Simulation summary

DFT (LDA) gives the (001) surface of ZrGeO4 (I41/a) (10.5 Å film) (remark: doubtful: it includes the strain energy of another functional's geometry) a surface formation energy of 1.4 J/m^2.

PET-OMat-S (machine-learned potential) gives a (100) slab of AgCuNiSn (Pmn2₁, no. 31) (6.7 Å film) a surface formation energy of 0.9 J/m^2.

CHGNet 0.3.0 (machine-learned potential) predicts that a (112̄0) slab of FeCo₃ (P6̄m2, no. 187) (6.1 Å film) has a surface formation energy of 1.7 J/m^2.

DFT-PBEsol gives a (010) slab of NiCu₄Al₅ (Cm, no. 8) (6.1 Å film) (remark: doubtful: it includes the strain energy of another functional's geometry) a surface formation energy of 1.6 J/m^2.

EAM (force field) predicts that a (110) slab of TiWMoNi (F4̄3m, no. 216) (4.4 Å film) has a surface formation energy of 1.9 J/m^2.

revPBE predicts that a (110) slab of titanium disulfide (TiS₂) (I4̄2d, no. 122) (9.6 Å film) (remark: doubtful: it includes the strain energy of another functional's geometry) has a surface formation energy of 0.0 J/m^2.

DFT-PBE gives a (001) slab of SnGe₂O₆ (C2/c, no. 15) (5.3 Å film) (remark: doubtful: it includes the strain energy of another functional's geometry) a surface formation energy of 1.1 J/m^2.

RPBE predicts that a (101̄0) slab of merenskyite (palladium ditelluride) (14.2 Å film) (remark: doubtful: it includes the strain energy of another functional's geometry) has a surface formation energy of 0.2 J/m^2.

PBEsol+D3(BJ) gives the (11-20) surface of CaBe2As2 (P-3m1) (7.7 Å film) (remark: doubtful: it includes the strain energy of another functional's geometry) a surface formation energy of 1.1 J/m^2.

DFT-r2SCAN predicts that a (010) slab of copper diselenide (CuSe₂) (Pnnm, no. 58) (6.1 Å film) (remark: doubtful: it includes the strain energy of another functional's geometry) has a surface formation energy of 0.2 J/m^2.

DFT-PBEsol predicts that a (112̄0) slab of ordered ZnS₀.₅Se₀.₅ (R3m, no. 160) (7.8 Å film) has a surface formation energy of 0.4 J/m^2.

PET-OMat-S (machine-learned potential) predicts that a (010) slab of VCr₃B₃C (Amm2, no. 38) (4.4 Å film) has a surface formation energy of 3.6 J/m^2.

DFT-PBEsol predicts that the (100) surface of BaSrSi4 (I-4m2) (9.0 Å film) has a surface formation energy of 0.8 J/m^2.

PET-OMat-S (machine-learned potential) gives a (010) slab of PtPdSi₂ (Pmc2₁, no. 26) (18.0 Å film) a surface formation energy of 1.8 J/m^2.

DFT-r2SCAN predicts that a (101̄0) slab of MgCd₂Zn₃O₆ (P31m, no. 157) (10.2 Å film) has a surface formation energy of 0.9 J/m^2.

PET-MAD-S 1.6 (machine-learned potential) predicts that a (100) slab of LaTiSi₂ (Pmn2₁, no. 31) (3.7 Å film) has a surface formation energy of 1.2 J/m^2.

CHGNet 0.3.0 (machine-learned potential) predicts that a (100) slab of ordered Hf₀.₅Zr₀.₅O₂ (Cmmm, no. 65) (13.7 Å film) has a surface formation energy of 0.8 J/m^2.

DFT-PBEsol gives the (010) surface of AgS (C2/c) (8.5 Å film) a surface formation energy of 0.8 J/m^2.

DFT-PBEsol gives a (100) slab of lithium indium oxide (LiInO₂) (I4₁/amd, no. 141) (6.5 Å film) a surface formation energy of 0.8 J/m^2.

DFT-PBEsol predicts that a (100) slab of Cu₂TlSe₂ (I4/mmm, no. 139) (3.8 Å film) has a surface formation energy of 0.4 J/m^2.

DFT-PBEsol predicts that a (110) slab of SrCaOsH₆ (F4̄3m, no. 216) (7.8 Å film) has a surface formation energy of 0.8 J/m^2.

DFT (LDA) predicts that the (100) surface of CdZn2S2Se (I-4m2) (4.0 Å film) (remark: doubtful: it includes the strain energy of another functional's geometry) has a surface formation energy of 0.5 J/m^2.

DFT (LDA) gives a (112̄0) slab of titanium (Ti) (P6/mmm, no. 191) (11.4 Å film) (remark: doubtful: it includes the strain energy of another functional's geometry) a surface formation energy of 2.3 J/m^2. Measurements on Ti (P63/mmc) find a mean surface energy of 1.7 J/m².

PET-OMat-S (machine-learned potential) gives a (112̄0) slab of ordered Ga₀.₅Al₀.₅Sb (P3m1, no. 156) (8.8 Å film) a surface formation energy of 0.4 J/m^2.

DFT-r2SCAN predicts that a (100) slab of ordered Sc₀.₇₅Ga₀.₂₅N (I4/mmm, no. 139) (6.7 Å film) has a surface formation energy of 1.2 J/m^2.

DFT-r2SCAN predicts that a (110) slab of ordered Si₀.₅Sn₀.₂₅Ge₀.₂₅ (P4/mmm, no. 123) (8.2 Å film) (remark: doubtful: it includes the strain energy of another functional's geometry) has a surface formation energy of 0.5 J/m^2.

PET-OMat-S (machine-learned potential) predicts that the (010) surface of AlBP2 (Cm) (6.6 Å film) has a surface formation energy of 0.8 J/m^2.

MACE-MPA-0 (machine-learned potential) predicts that a (100) slab of KIn₄ (I4/mmm, no. 139) (9.9 Å film) has a surface formation energy of 0.4 J/m^2.

DFT (LDA) gives the (11-20) surface of Mg2SSe (R3m) (14.2 Å film) a surface formation energy of 0.6 J/m^2.

DFT-PBE gives the (111) surface of fluorite-type CoSi2 (Fm-3m) (9.2 Å film) (remark: doubtful: it includes the strain energy of another functional's geometry) a surface formation energy of 1.6 J/m^2.

DFT-PBE predicts that a (001) slab of RuNiGeSi (P2₁/m, no. 11) (19.4 Å film) has a surface formation energy of 1.5 J/m^2.

MACE-MPA-0 (machine-learned potential) predicts that a (110) slab of BCT-zinc oxide (9.8 Å film) has a surface formation energy of 0.9 J/m^2.